Relaxed structures from a DFT study of these cases:
- S in place of one Ti atom in the top plane of the Ti(0001) surface
- S in place of one Ti atom 2.2 Å below the Ti(0001) surface
- S in place of one Ti atom 4.5 Å below the Ti(0001) surface

They can include metastable forms, forms that only their symmetry keeps from distorting, and reference structures, such as a clean host or a free molecule. Many lattices were held, and may come from another functional. Learned potentials proposed many of the starting structures, and made any amorphous part.

A slab (1 S and 41 Ti atoms), relaxed in rev-vdW-DF2 with the first 14 atoms held:
42
Lattice="7.7096 0 0 -3.8548 6.6767 0 0 0 25" pbc="T T F"
Ti 6.058 0.318 5.5
Ti 1.101 1.272 5.5
Ti 3.855 2.225 5.5
Ti -1.101 3.179 5.5
Ti 1.652 4.133 5.5
Ti 4.405 5.087 5.5
Ti -0.551 6.041 5.5
Ti 4.406 0.636 7.805
Ti -0.551 1.59 7.805
Ti 2.203 2.543 7.805
Ti 4.956 3.497 7.805
Ti 0 4.451 7.805
Ti 2.753 5.405 7.805
Ti -2.203 6.359 7.805
Ti 1.106 1.275 10.143
Ti 3.86 2.219 10.144
Ti -1.1 3.177 10.129
Ti -0.554 6.035 10.143
Ti 6.059 0.308 10.15
Ti 1.66 4.133 10.152
Ti 4.401 5.088 10.151
Ti 4.414 0.621 12.421
Ti -0.563 1.583 12.419
Ti 2.21 2.549 12.424
Ti 4.967 3.503 12.419
Ti 0.011 4.43 12.423
Ti -2.207 6.352 12.422
Ti 2.756 5.4 12.494
Ti 6.099 0.253 14.818
Ti 1.11 1.3 14.753
Ti 3.888 2.186 14.757
Ti -1.094 3.164 14.763
Ti 1.7 4.18 14.828
Ti 4.351 5.075 14.812
Ti -0.576 6.012 14.757
Ti 4.433 0.58 16.901
Ti -0.539 1.542 16.904
Ti 2.231 2.553 16.904
Ti 4.929 3.498 16.895
Ti 0.03 4.451 16.901
Ti -2.246 6.347 16.896
S 2.777 5.405 16.997

A slab (1 S and 41 Ti atoms), relaxed in rev-vdW-DF2 with the first 14 atoms held:
42
Lattice="7.7096 0 0 -3.8548 6.6767 0 0 0 25" pbc="T T F"
Ti 6.058 0.318 5.5
Ti 1.101 1.272 5.5
Ti 3.855 2.225 5.5
Ti -1.101 3.179 5.5
Ti 1.652 4.133 5.5
Ti 4.405 5.087 5.5
Ti -0.551 6.041 5.5
Ti 4.406 0.636 7.805
Ti -0.551 1.59 7.805
Ti 2.203 2.543 7.805
Ti 4.956 3.497 7.805
Ti 0 4.451 7.805
Ti 2.753 5.405 7.805
Ti -2.203 6.359 7.805
Ti 1.102 1.274 10.144
Ti 3.862 2.223 10.145
Ti -1.105 3.177 10.129
Ti 1.66 4.134 10.148
Ti -0.559 6.042 10.141
Ti 6.057 0.304 10.153
Ti 4.401 5.086 10.154
Ti 4.405 0.626 12.422
Ti -0.563 1.589 12.417
Ti 2.205 2.542 12.42
Ti 4.966 3.515 12.434
Ti 0.012 4.438 12.411
Ti -2.221 6.348 12.429
Ti 2.762 5.397 12.496
Ti -0.614 6.009 14.749
Ti 6.064 0.265 14.797
Ti 1.112 1.289 14.766
Ti 3.877 2.213 14.754
Ti -1.092 3.171 14.756
Ti 1.658 4.185 14.8
Ti 4.306 5.096 14.876
Ti 4.414 0.585 16.886
Ti -0.554 1.53 16.889
Ti 2.231 2.602 16.894
Ti 4.965 3.481 16.908
Ti 0.03 4.474 16.901
Ti -2.217 6.363 16.934
S 2.661 5.421 16.996

A slab (1 S and 41 Ti atoms), relaxed in rev-vdW-DF2 with the first 14 atoms held:
42
Lattice="7.7096 0 0 -3.8548 6.6767 0 0 0 25" pbc="T T F"
Ti 6.058 0.318 5.5
Ti 1.101 1.272 5.5
Ti 3.855 2.225 5.5
Ti -1.101 3.179 5.5
Ti 1.652 4.133 5.5
Ti 4.405 5.087 5.5
Ti -0.551 6.041 5.5
Ti 4.406 0.636 7.805
Ti -0.551 1.59 7.805
Ti 2.203 2.543 7.805
Ti 4.956 3.497 7.805
Ti 0 4.451 7.805
Ti 2.753 5.405 7.805
Ti -2.203 6.359 7.805
Ti 6.071 0.312 10.138
Ti 1.144 1.291 10.143
Ti 3.834 2.239 10.134
Ti -1.085 3.188 10.13
Ti 4.379 5.104 10.132
Ti -0.554 6.006 10.128
Ti 1.647 4.128 10.194
Ti 4.385 0.664 12.355
Ti -0.522 1.597 12.377
Ti 4.982 3.452 12.371
Ti -2.21 6.376 12.408
Ti 2.197 2.585 12.545
Ti 0.052 4.459 12.53
Ti 2.707 5.359 12.499
Ti 4.48 5.002 14.627
Ti 6.101 0.348 14.68
Ti -1.118 3.334 14.722
Ti -0.473 6.155 14.68
Ti 0.985 1.203 14.797
Ti 3.899 2.116 14.818
Ti 1.708 4.154 15.247
Ti -0.823 1.999 16.821
Ti -1.433 5.23 16.839
Ti 4.783 0.088 16.948
Ti 4.362 3.469 16.897
Ti 3.649 6.16 16.87
Ti 2.23 1.675 17.004
S 2.108 4.301 17.692

A slab (1 S and 41 Ti atoms), relaxed in rev-vdW-DF2 with the first 14 atoms held:
42
Lattice="7.7096 0 0 -3.8548 6.6767 0 0 0 25" pbc="T T F"
Ti 6.058 0.318 5.5
Ti 1.101 1.272 5.5
Ti 3.855 2.225 5.5
Ti -1.101 3.179 5.5
Ti 1.652 4.133 5.5
Ti 4.405 5.087 5.5
Ti -0.551 6.041 5.5
Ti 4.406 0.636 7.805
Ti -0.551 1.59 7.805
Ti 2.203 2.543 7.805
Ti 4.956 3.497 7.805
Ti 0 4.451 7.805
Ti 2.753 5.405 7.805
Ti -2.203 6.359 7.805
Ti 6.064 0.355 10.127
Ti 1.105 1.257 10.104
Ti 1.585 4.146 10.141
Ti 4.371 5.025 10.109
Ti 3.893 2.23 10.166
Ti -1.071 3.261 10.222
Ti -0.484 6.022 10.205
Ti 2.174 2.629 12.323
Ti 2.796 5.398 12.342
Ti -2.258 6.327 12.315
Ti -0.542 1.597 12.372
Ti 4.384 0.698 12.483
Ti 4.946 3.485 12.493
Ti 0.039 4.592 12.838
S -0.807 6.387 14.417
Ti 6.152 0.076 14.699
Ti 1.183 1.314 14.65
Ti 2.157 3.954 14.723
Ti -1.03 2.993 14.801
Ti 4.775 5.06 14.77
Ti 4.028 1.879 15.116
Ti 0.237 5.029 16.193
Ti -0.464 1.57 16.85
Ti -1.73 6.628 16.788
Ti 2.921 5.474 16.88
Ti 5.115 3.588 17.015
Ti 2.35 2.579 17.061
Ti 4.665 0.801 17.571

A slab (1 S and 41 Ti atoms), relaxed in rev-vdW-DF2 with the first 14 atoms held:
42
Lattice="7.7096 0 0 -3.8548 6.6767 0 0 0 25" pbc="T T F"
Ti 6.058 0.318 5.5
Ti 1.101 1.272 5.5
Ti 3.855 2.225 5.5
Ti -1.101 3.179 5.5
Ti 1.652 4.133 5.5
Ti 4.405 5.087 5.5
Ti -0.551 6.041 5.5
Ti 4.406 0.636 7.805
Ti -0.551 1.59 7.805
Ti 2.203 2.543 7.805
Ti 4.956 3.497 7.805
Ti 0 4.451 7.805
Ti 2.753 5.405 7.805
Ti -2.203 6.359 7.805
Ti 6.113 0.331 10.132
Ti 1.092 1.268 10.099
Ti 3.812 2.215 10.133
Ti 4.377 5.092 10.13
Ti -1.034 3.152 10.208
Ti 1.604 4.193 10.17
Ti -0.552 5.958 10.184
Ti 4.5 0.64 12.331
Ti 4.966 3.513 12.32
Ti 2.027 2.625 12.353
Ti -2.16 6.478 12.372
Ti -0.51 1.485 12.483
Ti 2.771 5.36 12.475
Ti -0.115 4.608 12.825
S -0.658 6.476 14.422
Ti 3.735 2.241 14.527
Ti -1.196 2.803 14.739
Ti 4.72 5.008 14.664
Ti 5.718 0.063 14.754
Ti 1.659 3.808 14.759
Ti 1.089 0.985 15.039
Ti -0.368 4.804 16.228
Ti 2.759 5.285 16.73
Ti 3.774 0.678 16.754
Ti 4.756 3.41 16.8
Ti 6.849 1.314 16.968
Ti 1.791 2.489 17.084
Ti -2.528 6.374 17.538

A slab (1 S and 41 Ti atoms), relaxed in rev-vdW-DF2 with the first 14 atoms held:
42
Lattice="7.7096 0 0 -3.8548 6.6767 0 0 0 25" pbc="T T F"
Ti 6.058 0.318 5.5
Ti 1.101 1.272 5.5
Ti 3.855 2.225 5.5
Ti -1.101 3.179 5.5
Ti 1.652 4.133 5.5
Ti 4.405 5.087 5.5
Ti -0.551 6.041 5.5
Ti 4.406 0.636 7.805
Ti -0.551 1.59 7.805
Ti 2.203 2.543 7.805
Ti 4.956 3.497 7.805
Ti 0 4.451 7.805
Ti 2.753 5.405 7.805
Ti -2.203 6.359 7.805
Ti 1.146 1.31 10.124
Ti 3.87 2.259 10.128
Ti -1.037 3.178 10.099
Ti 1.656 4.226 10.054
Ti 4.427 5.043 10.123
Ti -0.588 6.023 10.109
Ti 6.201 0.459 10.53
Ti 4.126 0.537 12.379
S -0.297 1.83 12.411
Ti 2.177 2.56 12.391
Ti 5.122 3.249 12.41
Ti 0.038 4.372 12.379
Ti 2.76 5.116 12.369
Ti -2.454 6.302 12.377
Ti 6.207 0.433 14.203
Ti 1.216 1.197 14.724
Ti 3.888 2.287 14.707
Ti -0.937 3.139 14.743
Ti 4.415 5.099 14.745
Ti -0.645 5.926 14.694
Ti 1.643 4.305 14.796
Ti 4.521 0.533 16.62
Ti -0.56 1.461 16.734
Ti 2.196 2.565 16.796
Ti 2.769 5.528 16.838
Ti 5.028 3.51 16.858
Ti -0.004 4.475 16.976
Ti -2.178 6.347 16.99

A slab (1 S and 41 Ti atoms), relaxed in rev-vdW-DF2 with the first 14 atoms held:
42
Lattice="7.7096 0 0 -3.8548 6.6767 0 0 0 25" pbc="T T F"
Ti 6.058 0.318 5.5
Ti 1.101 1.272 5.5
Ti 3.855 2.225 5.5
Ti -1.101 3.179 5.5
Ti 1.652 4.133 5.5
Ti 4.405 5.087 5.5
Ti -0.551 6.041 5.5
Ti 4.406 0.636 7.805
Ti -0.551 1.59 7.805
Ti 2.203 2.543 7.805
Ti 4.956 3.497 7.805
Ti 0 4.451 7.805
Ti 2.753 5.405 7.805
Ti -2.203 6.359 7.805
Ti 1.045 1.321 10.146
Ti 3.768 2.225 10.133
Ti -1.103 3.112 10.145
Ti 1.686 4.213 10.132
Ti 4.449 5.016 10.132
Ti -0.552 6.039 10.095
Ti 6.131 0.362 10.16
Ti 4.4 0.606 12.338
Ti -0.037 4.437 12.347
Ti -2.213 6.381 12.338
Ti 2.073 2.578 12.421
Ti 4.988 3.359 12.412
Ti 2.831 5.483 12.414
S -0.542 1.601 12.454
Ti 5.98 0.527 14.663
Ti 0.965 1.085 14.683
Ti 3.702 2.179 14.69
Ti -0.879 3.141 14.688
Ti 1.675 4.293 14.689
Ti 4.524 4.969 14.676
Ti -0.558 6.031 14.709
Ti 2.037 2.556 16.729
Ti 5.021 3.352 16.736
Ti 2.845 5.531 16.721
Ti 4.415 0.636 16.866
Ti 0.007 4.432 16.895
Ti -2.226 6.337 16.887
Ti -0.55 1.58 17.02
